[DFT-PBEsol] V4Mo4Cr in I4/mmm: near-Fermi-level density of states (DOS, window half-width ≈ 0.2 eV) = 0.700 states/eV per atom, modulus of rigidity (Hill average) = 93.26 GPa, E_Hill = 248.1 GPa, elastic stiffness constant C11 = 426.9 GPa, elastic stiffness constant C12 = 151.8 GPa, elastic stiffness constant C13 = 151.9 GPa
[DFT-HSE06] NaSrRhF6 in P312, La substituting for Sr, 16.7% La: calculated largest energy gap near the Fermi level = 3.836 eV, calculated gap between the highest occupied and lowest unoccupied levels = 0.000 eV, cell spin magnetic moment = 1 μ_B, highest spin moment of any atom = 0.131 μ_B
[MACE-MPA-0+D3(BJ) (machine-learned potential)] half-Heusler VRuSb(110) surface, thickness t = 6.3 Å: surface energy = 1.89 J m⁻²
[DFT-HSE06] Cd4SSe3 in Pm, neutral Se vacancy (site 2 of 6), 32-atom cell, from the pure elements: formation energy E_f = 3.01 eV
[DFT-PBEsol] Zr3B4 in Immm: calculated bandgap = 0.00 eV
[PBEsol+DMFT] Ni5Pt4 in I4/mmm: largest persistent d-electron local moment in the paramagnet = 0.355 μ_B, largest instantaneous d-shell moment m_inst = 1.061 μ_B, mass enhancement m*/m = 1.745
[DFT-r2SCAN] Pb2ZrTiO6 in No. 160, Au_Pb (site 2 of 2), 1 of 8 replaced: lattice parameter a = 5.741 Å, unit-cell edge length c = 14.11 Å, mean distance between the dopant and its 3 nearest neighbours = 2.148 Å, relative change in volume per atom = -1.162 %
[DFT-r2SCAN] Rb2Mg2BiAs in Imma: formation enthalpy = -0.71 eV atom⁻¹